Calculated properties

Nb 4-mer on clean Ge(100) reconstructed p(2×2) with buckled dimers, lowest form found, unreacted with the surface | r2SCAN+rVV10 (remark: this method missed its lab check; an atom lies within the surface; the flat form isn't level) | per-atom energy with the bulk metal as zero 0.74 eV | cohesive energy per atom of the adsorbed cluster, including its bonding to the surface, vs. free atoms (positive = bound) 6.02 eV
Co_5 on clean AlN(10-10), lowest form found, unreacted with the surface | r2SCAN+rVV10 (remark: this method missed its lab check; the program warned about an electronic state; the reference is hcp Co, though this method puts fcc lower) | per-atom energy with the bulk metal as zero 1.35 eV
Pd_6 on clean NiAl(110), lowest form found, unreacted with the surface | RPBE (remark: the same calculation in r2SCAN+rVV10 missed its lab check; a larger cell may hold a lower, longer shape; this method wrongly makes the bulk metal magnetic) | per-atom energy with the bulk metal as zero -0.19 eV
Ni_5 cluster on monolayer MoTe2, lowest form found, unreacted with the surface | rev-vdW-DF2 (remark: the same calculation in r2SCAN+rVV10 missed its lab check; an atom lies within the surface; rests on an intact structure that is metastable against reacting with the surface) | per-atom energy with the bulk metal as zero 1.51 eV
Pd_2 cluster on the hydroxylated (-111) surface of monoclinic HfO2 with 2.3 nm⁻² terminal OH and 2.3 nm⁻² bridging OH, lowest form found, unreacted with the surface | r2SCAN+rVV10 (remark: this method missed its lab check; this method wrongly makes the bulk metal magnetic) | per-atom energy with the bulk metal as zero 1.89 eV
a 3-atom Ir cluster on bare monoclinic WO3(001), lowest form found, unreacted with the surface | r2SCAN+rVV10 (remark: this method missed its lab check) | per-atom energy with the bulk metal as zero 3.03 eV | cohesive energy per atom of the adsorbed cluster, including its bonding to the surface, vs. free atoms (positive = bound) 4.55 eV
4-atom Mo cluster on the bare m-ZrO2(-111) surface, lowest form found, unreacted with the surface | DFT-PBEsol (remark: the same calculation in r2SCAN+rVV10 missed its lab check) | per-atom energy with the bulk metal as zero 2.53 eV | cohesive energy per atom of the adsorbed cluster, including its bonding to the surface, vs. free atoms (positive = bound) 4.59 eV | ΔE of fission into supported clusters of size 2 and 2 3.16 eV
Ru_3 on Si(100)-(2×1) fully terminated by Cl at one Cl per dimer atom, lowest form found, including any reaction with the surface | DFT-PBEsol (remark: the same calculation in r2SCAN+rVV10 missed its lab check; may include a change of the surface itself; an atom lies within the surface; it reacts with the surface, and a lower structure may well be missing) | per-atom energy with the bulk metal as zero 0.79 eV
cluster of 5 palladium atoms on a silanized, (101)-oriented α-cristobalite SiO2 substrate with 2.4 trimethylsilyloxy and 2.4 OH groups per square nanometre, lowest form found, unreacted with the surface | DFT-PBEsol (remark: the same calculation in r2SCAN+rVV10 missed its lab check; may include a change of the surface itself; an atom lies within the surface; the program warned about an electronic state; a cluster reacted with the surface in this method; the flat form isn't level) | per-atom energy with the bulk metal as zero 1.94 eV | cohesive energy per atom of the adsorbed cluster, including its bonding to the surface, vs. free atoms (positive = bound) 2.51 eV
Al_6/F-TiN(111) (full F layer on the next N sites), lowest form found, unreacted with the surface | r2SCAN+rVV10 (remark: this method missed its lab check; rests on an intact structure that is metastable against reacting with the surface; an idealized termination) | per-atom energy with the bulk metal as zero 1.58 eV | cohesive energy per atom of the adsorbed cluster, including its bonding to the surface, vs. free atoms (positive = bound) 2.15 eV | ΔE of fission into supported clusters of size 4 and 2 3.57 eV | ΔE of fission into supported clusters of size 3 and 3 3.52 eV